The reaction H* + H* → H2(g) (recombinative desorption) at neighbouring atoms of two dimers in one row (Si-H and Si-H) on otherwise clean Si(001)-2×1, with one Ge atom just under the site (2.36 nm² cell) was studied in r2SCAN+rVV10 (remark: a bare dimer is flat rather than buckled in some state), where its H-H distance at the transition state (a bond that the reaction forms) equals 0.81 Å, its Si-H distance at the transition state (a bond that the reaction breaks, shorter of two) equals 2.22 Å, its Si-H distance at the transition state (a bond that the reaction breaks, longer of two) equals 2.25 Å and its lower bound on the transition state's imaginary frequency equals 300 cm-1.